Simulation summary

DFT-r2SCAN gives Cl6CsHgIn (11-20) (P312) (6.8 Å film) an ionization potential of 7.80 eV. DFT-HSE06 gives InNiSc2 (110) (P4/mmm) (11.2 Å film) a density of states N(E) averaged over approximately E_F ± 0.2 eV of 0.512 states/eV per atom. BEEF-vdW predicts that a substitutional As impurity at the N site in GeN2Ti3 (P6_3/mmc) (1 in 16) (remark: doubtful: it includes the strain energy of another functional's geometry) has an energy of substitution of 4.83 eV. HISS predicts that the (110) surface of Pt2Ni8Ga (C2/m) (3.5 Å film) has an electron work function of 4.51 eV. DFT-r2SCAN gives a neutral Mg antisite on the Sc site in Mg2NSc6 (Fm-3m) (36-atom cell, from the pure elements) a defect formation energy of 0.50 eV. DFT-r2SCAN gives the (11-20) facet of CdS (cadmium(II) sulfide) (R3m) (8.2 Å film) a specific surface energy of 0.43 J m⁻². PBEsol+SOC gives Mn substituting for Cu in Au3Cu (Pm-3m) (25% Mn) a density of states N(E) averaged over approximately E_F ± 0.4 eV of 0.351 states/eV per atom, a total spin moment m_s of the cell of 4.626 μB, a largest single-site spin moment (m_max) of 4.074 μB and a highest atom-resolved orbital moment m_L in absolute value of 0.012 μB. PET-MAD-S 1.6 (machine-learned potential) gives Ag2CuS8Ti3 (R-3m) a stiffness matrix element C44 of 2.88 GPa, a highest Γ-point phonon frequency of the simulation cell of 371.4 1/cm, a mixing enthalpy with respect to R-3m Ti3Cu3S8 and R-3m Ti3Ag3S8 of 5.185 meV atom⁻¹, a Poisson's ratio (Hill) of 0.442, a longitudinal sound velocity v_l (polycrystalline) of 4.858 km/s and a polycrystalline shear wave velocity of 1.572 km/s. PBEsol+DMFT gives a thin (100)-oriented layer of GeRu2SiY (about 8 Å thick, with Fe for the outermost Ru) a largest long-lived d-shell local moment in the paramagnetic state of 1.992 μB and a maximum instantaneous local moment of a d shell of 2.345 μB. DFT-PBEsol gives BaBiCl3I3Li (P1) a directionally averaged hole effective mass (harmonic mean) of 0.648 m_0, a Hill shear modulus of 6.74 GPa, an aggregate Young's modulus Y (VRH) of 18.25 GPa, a highest Γ-point phonon frequency of the simulation cell of 272.8 1/cm, a Poisson's ratio (Hill) of 0.354 and a longitudinal sound velocity v_l (polycrystalline) of 2.556 km/s. DFT-PBEsol predicts that Pd4VW (101) (P4/mmm) (10.6 Å film) has an electron work function of 4.61 eV. HSEsol gives Al5As4Ga3P4 (Cm) a calculated bandgap energy of 1.05 eV.